{"formula": "tetragonal Nb2WTaSi4Sb4", "sg": "I4mm", "xc": "r²SCAN", "bulk modulus K [GPa]": 147}